Computed values

When an O atom (bonded to 1 In and 3 Zn at 1.94 to 2.22 Å) in a-InGaZnO4 cooled at a rate of 270 × 10¹² K/s (defect-free, quenched sample 5) is calculated with r2SCAN meta-GGA (remark: such values missed their lab check; a learned potential made the glass; the sign means little, as η is near 1), the electric quadrupole coupling constant C_Q of the O-17 nucleus is -1.52 MHz and the electric field gradient asymmetry parameter is 0.92.